La₃Pd₄ (space group Cmcm) by DFT-r2SCAN → average La Bader charge 1.43 e, average Pd Bader charge -1.07 e
MgZnSi₂O₆ (space group Pbca) by DFT-r2SCAN → average Mg Bader charge 1.77 e, average Zn Bader charge 1.37 e, average Si Bader charge 3.33 e, average O Bader charge -1.64 e
NaMg(SO4)F·2H2O (space group P21/m) by DFT-r2SCAN → average Na Bader charge 0.91 e, average Mg Bader charge 1.78 e, average H Bader charge 0.63 e, average S Bader charge 4.07 e, average O Bader charge -1.40 e, average F Bader charge -0.90 e
PuBrF₂ (space group Cmcm) by r2SCAN+U → average Pu Bader charge 2.27 e, average Br Bader charge -0.68 e, average F Bader charge -0.80 e
Cs₂SiSeS₂ (space group C2/m) by r2SCAN+rVV10 → average Cs Bader charge 0.81 e, average Si Bader charge 2.55 e, average Se Bader charge -1.31 e, average S Bader charge -1.44 e
La3Ni2Al2 (space group Pbcm) by DFT-r2SCAN → average La Bader charge 1.08 e, average Ni Bader charge -1.53 e, average Al Bader charge -0.10 e
Y₃MnRh₈ (space group R3m) by DFT-r2SCAN → average Y Bader charge 1.69 e, average Mn Bader charge 0.78 e, average Rh Bader charge -0.73 e
CaAg₆O₈ (space group Fm-3m) by DFT-r2SCAN → average Ag Bader charge 1.00 e, average Ca Bader charge 1.62 e, average O Bader charge -0.95 e